DFT results

At the PBEsol molecular dynamics level, one impact of a neutral 25 eV F atom on clean Cu(111) (normal incidence, impact parameters 0.71 Å and 1.90 Å to two topmost Cu atoms, T = 0 K) (remark: not checked against measurements; one trajectory, not a mean) shows a greatest depth of the F (below the host's highest atom, negative above it) of -0.48 Å and a greatest recoil energy of any of the slab's atoms of 9.98 eV.